| Crystal | Space group | Case | Method | Result |
|---|---|---|---|---|
| chalcopyrite beryllium silicon nitride | - | biaxial ε_∥ = -0.75%, (100) plane | DFT-PBEsol | energy relative to the unstrained cell 1.332 meV/atom; mean in-plane stress, positive in tension -3.192 GPa |
| AlB6N4P3 | R3m | biaxial ε_∥ = -1.5%, (0001) plane | DFT-HSE06 | energy relative to the unstrained cell 7.118 meV/atom; mean in-plane stress, positive in tension -8.650 GPa |
| SbS2 | C2/m | biaxial ε_∥ = -0.5%, (001) plane | SCAN+rVV10 | energy relative to the unstrained cell 0.465 meV/atom; mean in-plane stress, positive in tension -0.542 GPa |
| InAl2N3 | I-4m2 | -0.5% biaxial strain in the (001) plane | MACE-MPA-0 (machine-learned potential) | energy relative to the unstrained cell 0.398 meV/atom; mean in-plane stress, positive in tension -1.056 GPa |
| Na2PtSe2 | Cmc21 | uniaxially strained by -1.2% along [010] | DFT (LDA) | energy relative to the unstrained cell 0.440 meV/atom; uniaxial stress, positive in tension -0.564 GPa |
| GaAl2N3 | P63mc | (0001) plane strained biaxially by +1%, remaining dimensions unchanged | SCAN+rVV10 | energy relative to the unstrained cell 3.367 meV/atom; mean in-plane stress, positive in tension 5.075 GPa |
| LaGaSe2 | P21 | biaxial ε_∥ = +1%, (001) plane | MACE-MPA-0 (machine-learned potential) | energy relative to the unstrained cell 1.734 meV/atom; mean in-plane stress, positive in tension 1.074 GPa |
| MgBeCd4Se2Te4 | C2 | +2% uniaxial strain along [010], other dimensions held | DFT-r2SCAN | energy relative to the unstrained cell 2.161 meV/atom; uniaxial stress, positive in tension 1.132 GPa |
| thortveitite-type Sc2Ge2O7 | C2/m | +1.5% biaxial strain in the (100) plane | DFT-PBEsol | energy relative to the unstrained cell 3.023 meV/atom; mean in-plane stress, positive in tension 2.579 GPa |
| gallium nitride | R3m | biaxial ε_∥ = -1.6%, (0001) plane | DFT-r2SCAN | energy relative to the unstrained cell 8.609 meV/atom; mean in-plane stress, positive in tension -7.775 GPa |
| Cd5HgSe4Te2 | P3m1 | uniaxially strained by +1.5% along [11-20] | Stillinger-Weber (force field) | energy relative to the unstrained cell 1.317 meV/atom; uniaxial stress, positive in tension 0.949 GPa |
| tungsten trifluoride | C2/m | biaxial ε_∥ = +0.8%, (001) plane | r2SCAN+rVV10 | energy relative to the unstrained cell 1.696 meV/atom; mean in-plane stress, positive in tension 2.873 GPa |
| NaLi3B2F10 | C2/m | biaxial ε_∥ = -0.5%, (001) plane | PET-OMat-S (machine-learned potential) | energy relative to the unstrained cell 0.143 meV/atom; mean in-plane stress, positive in tension -0.412 GPa |
| SrHfV2O8 | C2/m | uniaxially strained by +0.75% along [001] | DFT-PBEsol | energy relative to the unstrained cell 0.218 meV/atom; uniaxial stress, positive in tension 0.608 GPa |
| α-cristobalite silica | P41212 | biaxial ε_∥ = -1%, (110) plane | non-SCC DFTB (tight binding) | energy relative to the unstrained cell 0.361 meV/atom; mean in-plane stress, positive in tension -0.425 GPa |
| K2NiF4-type dicalcium silicate | - | (100) plane strained biaxially by +3%, remaining dimensions unchanged | rigid-ion Morse (force field) | energy relative to the unstrained cell 21.83 meV/atom; mean in-plane stress, positive in tension 9.740 GPa |
| ScAuO2 | R-3m | biaxial ε_∥ = +1%, (0001) plane | MACE-MPA-0+D3(BJ) (machine-learned potential) | energy relative to the unstrained cell 1.509 meV/atom; mean in-plane stress, positive in tension 1.728 GPa |
| orthorhombic zinc germanium nitride | Pna21 | uniaxially strained by +1% along [100] | DFT-PBEsol | energy relative to the unstrained cell 0.924 meV/atom; uniaxial stress, positive in tension 2.627 GPa |
| Fr3CsPt2H4 | Amm2 | biaxial ε_∥ = +1.5%, (100) plane | DFT-PBEsol | energy relative to the unstrained cell 1.221 meV/atom; mean in-plane stress, positive in tension 0.500 GPa |
| BeAg2TiS4 | I-42m | -3% uniaxial strain along [100], other dimensions held | PET-OMat-S (machine-learned potential) | energy relative to the unstrained cell 4.865 meV/atom; uniaxial stress, positive in tension -2.569 GPa |
| Mg2SnSiN4 | I-42m | -4.5% axial strain along [100] at fixed cross-section | DFT-PBEsol | energy relative to the unstrained cell 16.43 meV/atom; uniaxial stress, positive in tension -9.725 GPa |
| MoAlB4 | P6/mmm | -0.8% uniaxial strain along [1-100] | PET-OMat-S (machine-learned potential) | energy relative to the unstrained cell 0.912 meV/atom; uniaxial stress, positive in tension -4.396 GPa |
| Bi3InS6 | R3m | biaxial ε_∥ = +3%, (0001) plane | r2SCAN+D3(BJ) | energy relative to the unstrained cell 14.98 meV/atom; mean in-plane stress, positive in tension 3.096 GPa |
| ordered Sn0.5Ge0.5O2 | Cmmm | biaxial ε_∥ = -1.5%, (001) plane | rigid-ion Morse (force field) | energy relative to the unstrained cell 7.371 meV/atom; mean in-plane stress, positive in tension -7.551 GPa |
| TaNb2Mo5 | I4/mmm | biaxial ε_∥ = -1%, (001) plane | PET-OMat-S (machine-learned potential) | energy relative to the unstrained cell 4.211 meV/atom; mean in-plane stress, positive in tension -4.128 GPa |
| Pb3CdSe4 | C2/m | biaxial ε_∥ = -2.25%, (010) plane | SevenNet-0 (machine-learned potential) | energy relative to the unstrained cell 6.584 meV/atom; mean in-plane stress, positive in tension -1.732 GPa |
| BaCdOSe | P63mc | biaxial ε_∥ = +0.75%, (0001) plane | DFT-r2SCAN | energy relative to the unstrained cell 0.861 meV/atom; mean in-plane stress, positive in tension 0.712 GPa |
| Na3AuO | Pm-3m | biaxial ε_∥ = +2%, (001) plane | BEEF-vdW | energy relative to the unstrained cell 2.843 meV/atom; mean in-plane stress, positive in tension 1.221 GPa |
| BaIr2Cu | R3m | -3.6% biaxial strain in the (0001) plane | PET-OMat-S (machine-learned potential) | energy relative to the unstrained cell 63.96 meV/atom; mean in-plane stress, positive in tension -12.65 GPa |
| Ti3Mo2Si2C7 | R3m | biaxial ε_∥ = -0.75%, (0001) plane | HSE12 | energy relative to the unstrained cell 1.701 meV/atom; mean in-plane stress, positive in tension -3.087 GPa |
| rock-salt CaTe | Fm-3m | +1.5% biaxial strain in the (110) plane | OFR2 | energy relative to the unstrained cell 3.205 meV/atom; mean in-plane stress, positive in tension 1.211 GPa |
| stannite Cu2HgSnTe4 | - | +1.5% shear, axes [110] and [001] | r2SCAN+D3(BJ) | energy relative to the unstrained cell 0.577 meV/atom; shear stress 0.416 GPa |